{"formula": "MnFeF6", "sg": "P-3, trigonal", "xc": "r²SCAN+U", "largest atomic moment [μB]": 4.10, "magnetisation [T]": 0.23, "lead of parallel spins over the best other order [meV per magnetic atom]": -37}
{"formula": "La2WN4", "sg": "Aea2, orthorhombic", "case": "spin polarisation off", "xc": "DFT (r2SCAN)", "density [g/cm³]": 8.40, "cohesive energy [eV/atom]": 6.36}
{"formula": "LiFeP2O7 (lithium iron(III) pyrophosphate)", "sg": "P2_1, monoclinic", "xc": "the RPA on two polymorphs", "correction by the RPA to the energy above the start [meV per atom]": 0.0, "energy above the start by the RPA [meV per atom]": 0.0, "lowering by the RPA of the energy above the start [meV per atom]": 0.0}
{"formula": "Ti13Mn5Cu6O4", "sg": "Cm, monoclinic", "xc": "DFT (r2SCAN)", "bulk modulus [GPa]": 147}
{"formula": "WMo2N6", "sg": "Pm, monoclinic", "xc": "DFT (r2SCAN)", "formation energy [eV per atom]": -0.38}
{"formula": "MnFe3B2", "sg": "Fdd2, orthorhombic", "xc": "DFT (r2SCAN)", "density [g/cm³]": 7.22, "energy above competing phases [meV/atom]": 50, "cohesive energy [eV/atom]": 5.16, "states at Fermi level [per eV per atom]": 0.53}
{"formula": "Ag5S3", "sg": "P2_1, monoclinic", "xc": "r²SCAN+rVV10", "volume [Å³ per atom]": 20.0}
{"formula": "YCr2ZrO6", "sg": "P2_1, monoclinic", "xc": "DFT (r2SCAN)", "bulk modulus [GPa]": 202}